Simulation summary

Calculations on rhombohedral In3Al2N2P3 (R3m, rhombohedral) (-1.2% [1-100] uniaxial strain) with HSE06 yield a cell volume per atom of 19.1 A^3/atom.

With PET-MAD-S 1.6 (machine-learned potential), we obtain for rhombohedral Ga7AsSb6 (R3m, rhombohedral) a cell volume per atom of 28.0 A^3/atom.

Calculations on trigonal Bi4Sb2S3 (P-3m1, trigonal) with LDA yield a cell volume per atom of 26.8 A^3/atom.

With r2SCAN, we obtain for tetragonal intermetallic Nb3Mo2 (I4/mmm, tetragonal) a cell volume per atom of 16.9 A^3/atom.

With r2SCAN, we obtain for rhombohedral Ti2Se3 (titanium selenide) (R-3c, rhombohedral) a cell volume per atom of 20.7 A^3/atom.

Calculations on monoclinic intermetallic V4Ni (C2/m, monoclinic) ((001) in-plane biaxial strain of -1.5%) with r2SCAN yield a cell volume per atom of 12.4 A^3/atom.

Calculations on cubic AlVO4 (aluminum vanadate) (F-43m, cubic) ((001) in-plane biaxial strain of +1%) with PBEsol yield a cell volume per atom of 21.3 A^3/atom.

Calculations on monoclinic LaSc5O9 (lanthanum scandium oxide) (Cm, monoclinic) (-0.8% [010] uniaxial strain) with SevenNet-l3i5 (machine-learned potential) yield a cell volume per atom of 12.2 A^3/atom.

With PBEsol, we obtain for rhombohedral SiGe3 (R3m, rhombohedral) ((0001) in-plane biaxial strain of +1.5%) a cell volume per atom of 22.6 A^3/atom.

With r2SCAN, we obtain for hexagonal Zr4AuGaN2 (zirconium gold gallium nitride) (P-6m2, hexagonal) a cell volume per atom of 16.3 A^3/atom.

With HSE06, we obtain for tetragonal intermetallic V4CrFe (P4/mmm, tetragonal) ((001) in-plane biaxial strain of +2%) a cell volume per atom of 12.3 A^3/atom.

Calculations on Pb3CdS4 (Pmmm) with AM05 yield a cell volume per atom of 24.3 A^3/atom.